DFT results

* monoclinic HfO2 (P21/c), cobalt interstitial, net spin 2 μB at charge +3 and 1 μB at charge +2: HISS configuration coordinate displacement ΔQ for the +3/+2 transition 1.88 amu^½ Å, largest single-atom relaxation between charge states +3 and +2 0.06 angstrom